Rh2PtCuAl8 [#21], neutral Cu-on-Pt antisite defect (Cu_{Pt}), 48 atoms per supercell by hybrid DFT (HSE06) => density of electronic states g(E) within roughly 0.4 eV on either side of the Fermi level 0.330 states/eV per atom
Ti4PdS8 [#12] by rev-vdW-DF2 => density of electronic states g(E) within roughly 0.4 eV on either side of the Fermi level 0.380 states/eV per atom
SrAl [#63], neutral Sr vacancy defect (Vac_{Sr}), 32 atoms per supercell by DFT (r2SCAN) => density of electronic states g(E) within roughly 0.4 eV on either side of the Fermi level 0.669 states/eV per atom
cubic Laves phase TiCr2, Na substitutional on Cr (Na_{Cr}), 1 out of 16 by hybrid DFT (HSE06) => density of electronic states g(E) within roughly 0.4 eV on either side of the Fermi level 0.607 states/eV per atom
SrLaCu2Sb2 [P-3m1], K substituting for La, 1 in 4 by TM => density of electronic states g(E) within roughly 0.4 eV on either side of the Fermi level 0.369 states/eV per atom
ZrSn3S5Te3 [#156] by DFT-LDA => density of electronic states g(E) within roughly 0.4 eV on either side of the Fermi level 0.278 states/eV per atom
Ga3Al3NAs5 [#6], neutral N-on-Ga antisite defect (N_{Ga}) (site 1 of 3), 24 atoms per supercell by r²SCAN-L => density of electronic states g(E) within roughly 0.4 eV on either side of the Fermi level 0.084 states/eV per atom
Sc8P3Te3S [R-3m], neutral P vacancy, 30-atom cell by r²SCAN+rVV10 => density of electronic states g(E) within roughly 0.4 eV on either side of the Fermi level 0.524 states/eV per atom
Sc2TaC2 [#15] by rev-vdW-DF2 => density of electronic states g(E) within roughly 0.4 eV on either side of the Fermi level 0.436 states/eV per atom
ZrMoSi4C6 [#25], neutral Si vacancy defect (Vac_{Si}) (site 2 of 4), 48 atoms per supercell by DFT (r2SCAN) => density of electronic states g(E) within roughly 0.4 eV on either side of the Fermi level 0.234 states/eV per atom
Sr2Pt3AgGe4 [C222], In substituting for Ge (site 3 of 3), 1 in 12 by WC => density of electronic states g(E) within roughly 0.4 eV on either side of the Fermi level 0.456 states/eV per atom
Al5Ge [#65] by r²SCAN+rVV10 => density of electronic states g(E) within roughly 0.4 eV on either side of the Fermi level 0.382 states/eV per atom
Fe5Co7 [#156] by GAM => density of electronic states g(E) within roughly 0.4 eV on either side of the Fermi level 1.109 states/eV per atom, DOS spin polarization near EF -75.97 %, maximum spin magnetic moment on a single atom 2.662 Bohr magnetons
ZrTiN [#59], Hf substitutional on Zr (Hf_{Zr}), doped with 25% hafnium by HISS => density of electronic states g(E) within roughly 0.4 eV on either side of the Fermi level 0.479 states/eV per atom
Ir2Pd3 [R-3m] by SG4 => density of electronic states g(E) within roughly 0.4 eV on either side of the Fermi level 1.284 states/eV per atom
CoGa2 [P21/m] by OFR2 => density of electronic states g(E) within roughly 0.4 eV on either side of the Fermi level 0.412 states/eV per atom